DFT results

When the cubic LaYPb6 (111) surface (Fm-3m, #225) (slab: large) is calculated with RPBE, the adsorption energy of F by RPBE is -1.92 eV, the adsorption energy of NH3 by RPBE is -0.73 eV and the adsorption energy of F less that of NH3 by RPBE is -1.20 eV.
When the (410) surface of MoB (Pnma) (slab: large) is calculated with RPBE, the adsorption energy of F by RPBE is -0.49 eV.